Calculated properties

| crystal | symmetry | method | isochoric specific heat at 298 K [J/(g K)] |
|---|---|---|---|
| monoclinic Ca3AsP | P21/c, No. 14 | r²SCAN+rVV10 | 0.517 |
| tetragonal AgMgPO4 | I-4, No. 82 | DFT (r2SCAN) | 0.531 |